Task: estimate the the study of a defect (r2SCAN, against HSE06's band edges) result for interstitial Ga in chalcopyrite ZnGeSb2.
Answer: formation energy of the defect with the Fermi level at mid-gap, under growth conditions that favour it 1.84 eV and interstitial formation energy at mid-gap (elemental reference) 1.51 eV

Task: estimate the r2SCAN+U result for InNi2SbO6 (R3, #146).
Answer: formation energy per atom -1.58 eV/atom

Q: What does r2SCAN give for Ba2Mg15Al2 (R-3m)?
A: The volume is 25.6 A^3/atom.

Q: What does r2SCAN give for GaZnON (Pmc2_1, #26)?
A: The magnetic moment per atom is 0.00 Bohr magnetons per atom.

Q: What does HSE06 give for Cd2SiS4 (I-42m, #121)?
A: The formation energy per atom is -0.77 eV/atom.

Q: What does the study of a defect in HSE06 (with r2SCAN+rVV10's lattice and size correction) give for substitutional Ti on the Mg site in Mg4Se3S (R3m, #160)?
A: The HSE06 donor ionization energy is 1.73 eV and the depth of the deepest CTL from the closest band edge (HSE06 hybrid functional) is 1.73 eV.

When Co (Fm-3m) is measured, the mean surface energy is 2.282 J/m² (high temperature, near melting point).
Q: What does r2SCAN give for the (111) surface of Co (Fm-3m)?
A: The surface energy γ is 2.41 J/m².

Q: What does r2SCAN give for YFeSi2 (Cmcm)?
A: The D_calc is 4.98 g/cm^3, the energy above the convex hull of competing phases is 27 meV per atom, the cohesive energy per atom is 5.13 eV/atom and the electronic DOS g(EF) is 0.30 per eV per atom.

Task: estimate the the study of a defect (r2SCAN, against HSE06's band edges) result for interstitial Mg in Ga4HgSb4Te (R3m, #160).
Answer: formation energy of the defect with the Fermi level at mid-gap, under growth conditions that favour it 1.55 eV and interstitial formation energy at mid-gap (elemental reference) -0.15 eV

Q: What does r2SCAN give for Ga8Cu3Pd (P4/mmm, #123)?
A: The volume is 15.5 A^3/atom.

Q: What does r2SCAN give for a (21-30) slab of AlMn3Nb2 (P6_3/mmc, #194)?
A: The E_vac − EF is 4.00 eV.

Task: estimate the r2SCAN+rVV10 result for Ba4P2O (Cmce).
Answer: volume 31.4 A^3/atom

Task: estimate the r2SCAN result for Ru2PuCa2 (I4/mmm, #139).
Answer: volume 23.6 A^3/atom

Task: estimate the HSE06 result for silicon monoselenide (Cmc2_1, #36).
Answer: calculated energy band gap 1.03 eV

Q: What does r2SCAN give for a (112) slab of Pd5La2Ge2 (P4/mmm, #123)?
A: The surface energy γ is 1.15 J/m².

Q: What does r2SCAN+U give for Sr8Y3Cu8BeNb4O32 (P1)?
A: The volume is 12.2 A^3/atom.

Task: estimate the r2SCAN+rVV10 result for Au2Ba5O8 (I4/mmm, #139).
Answer: volume 17.2 A^3/atom

Task: estimate the r2SCAN result for a (113) slab of CdPt5As (P4/mmm, #123).
Answer: E_vac − EF 5.12 eV

Q: What does r2SCAN give for Mn2RhPb3 (Cmmm)?
A: The formation energy per atom is -0.01 eV/atom.

Q: What does r2SCAN give for a (211) slab of Ni2MgP (Pnma, #62) (spin-unpolarized)?
A: The surface energy γ is 1.37 J/m².

Q: What does r2SCAN give for AgCuHgGeS4 (I-4)?
A: The D_calc is 5.55 g/cm^3, the energy above the convex hull of competing phases is 6 meV per atom and the cohesive energy per atom is 3.20 eV/atom.

Q: What does r2SCAN give for Hf4CaSr3O12 (Pm, #6)?
A: The electronic part of the relative permittivity at the r²SCAN level is 4.08.

Q: What does r2SCAN give for a (3-1-21) slab of RhTa8 (R-3, #148)?
A: The E_vac − EF is 3.79 eV.

Q: What does r2SCAN give for Rh17V36C18Sb (P-6m2, #187)?
A: The shear modulus of elasticity is 113 GPa and the E-modulus is 294 GPa.

Q: What does HSE06+D3 give for TlIn7Sb24S48 (Cm)?
A: The formation energy per atom is -0.28 eV/atom.

Task: estimate the r2SCAN result for the (101) surface of Zn2GeSiN4 (P21).
Answer: surface energy γ 1.91 J/m²

Q: What does r2SCAN+rVV10 give for Zn2HgMgSe4 (I-42m, #121) (remark: without LO-TO splitting)?
A: The highest phonon wavenumber at q = 0 (without LO–TO splitting) is 314 cm^-1.

Q: What does r2SCAN give for titanium trisulfide (P2_1/m, #11)?
A: The electronic part of the relative permittivity at the r²SCAN level is 9.72.

Q: What does r2SCAN, against HSE06's band edges give for interstitial Mg in CeNBr (P4/nmm, #129) (remark: relaxed again to a c axis 13% longer than its try's)?
A: The trap depth of the deepest defect level, relative to the nearest band edge is 0.46 eV.

Task: estimate the the study of a defect (r2SCAN+rVV10, against HSE06's band edges) result for interstitial H in SnZrO3 (R-3, #148).
Answer: formation energy of the defect with the Fermi level at mid-gap, under growth conditions that favour it 1.42 eV

Q: What does r2SCAN+U give for manganese tungstate (P2/c, #13)?
A: The surface oxygen vacancy formation energy is 5.01 eV.

Q: What does r2SCAN give for NiFeGd2 (P6_3/mmc, #194)?
A: The volume is 23.6 A^3/atom.